| Formula | Space group | Functional | Formation energy from the elements [eV per atom] |
|---|---|---|---|
| barium zirconium nitride BaZrN2 | I-42d | r²SCAN | -1.5 |